crystal & space group & method & remark & highest phonon wavenumber at q = 0 (without LO–TO splitting) [cm-1] \\
\hline
LuNbAl4 & F-43m & HSE & without LO-TO splitting & 490 \\
rhombohedral LiLaAg$_{2}$ & R$\bar{3}$m & HSE & without LO-TO splitting & 341 \\